DFT results

According to r2SCAN+SOC, intermetallic AgCu4(110) surface in #123 (7.6 Å thick film) has a density of states within about 0.2 eV of the Fermi level of 0.322 states/eV per atom. At the DFT (r2SCAN) level, intermetallic BaIn2Ir4Sn4(001) surface in #121 (9.6 Å thick film) shows a calculated band gap of 0.00 eV. According to optB86b-vdW, Va_Rh^0 in yttrium rhodium silicide (Y2Rh3Si) in #194 (36-atom simulation cell, with respect to the elemental phases) (remark: doubtful: it includes the strain energy of another functional's geometry) has a formation energy of 2.62 eV. At the DFT-PBEsol level, a neutral K vacancy (3-fold site) in KBiO3 in Pn-3 (60-atom cell) (remark: doubtful: the moment doesn't fit the electron count, so bands are partly filled on this k-mesh) shows a net spin moment of the cell of 0.766 μB and a largest spin moment on one atom of 0.035 μB. According to DFT-PBEsol, the (001) surface of Mg4Co in C2/c (11.7 Å film) has a surface energy of 0.91 J/m². According to BEEF-vdW, a (001)-oriented surface of lead oxide (PbO2) in #62 (8.5 Å thick film) (remark: doubtful: the cells may differ in a second way, such as a distortion that only some of them made, so their differences needn't come from the stated change) has a calculated band gap of 0.43 eV. When bulk PbO2 (β, P42/mnm) is measured, the optical gap is 1.7 eV. At the HISS level, a (100) film of HfPtPd2 (about 10 Å thick ({110} on the underlying tetragonal axes), with Ni for the outermost Pd) shows a calculated band gap of 0.00 eV. At the PET-OMat-S+D3(BJ) (machine-learned potential) level, Pt2AgSe3 in P-3m1 shows a shear modulus (Hill average) of 25.48 GPa, a Young's modulus (Hill average) of 68.65 GPa, an elastic constant C11 of 127.4 GPa, an elastic constant C12 of 60.16 GPa, an elastic constant C13 of 58.09 GPa and an elastic constant C33 of 83.86 GPa. According to DFT-PBEsol, Va_Ba^0 (8-fold site) in ordered Ba1.5Ca0.5Mg in #123 (24-atom simulation cell, with respect to the elemental phases) has a formation energy of 1.51 eV. At the hybrid DFT (HSE06) level, Li3ClI2 in Imm2 shows a calculated smallest direct gap of 5.251 eV. According to DFT-PBEsol, KTlInTiCl6 in #146 has a bulk modulus of 16 GPa. According to SCAN+rVV10, CsTaSBr4 in #5 has a mean electron effective mass of 1.38 electron masses.